{"formula": "Hf₂Nb₂C₃N", "sg": "#160", "case": "using the Hf₂Zr₂C₃N cell parameters", "xc": "DFT (LDA)", "mean nearest-neighbour (NN) spacing [angstrom]": 2.282, "mean bond length between the Nb site and its 6 nearest neighbours [angstrom]": 2.280}